| formula | symmetry | functional | average DOS within approximately ±0.2 eV of the Fermi level [states/eV per atom] |
|---|---|---|---|
| MoSiC₂ | P3m1 | LDA | 0.418 |